Crystal	System	Theory	Remark	Core-level Ru 3d5/2 binding energy (from the Fermi level, calibrated to one measured line) [eV]	Core-level Ru 3d5/2 binding-energy shift (relative to the substrate's own line) [eV]	Initial-state part of the Ru 3d5/2 shift (relative to the substrate's own line) [eV]	Final-state (screening) part of the Ru 3d5/2 shift (relative to the substrate's own line) [eV]
bare Ru(0001)	surface Ru atom (bonded to 9 Ru, and to C and Mo of the adsorbate; level with the adsorbate-free surface's top heavy atom) beside intact adsorbed Mo(C6H6)2, coverage 0.99 per nm²	r2SCAN ΔSCF on r2SCAN+rVV10 geometries	its lab check passed, but had no case like this; partly dissociated, with a bond stretched by over 18%; at best metastable, as a reacted form is lower	279.62	-0.38	-0.31	-0.07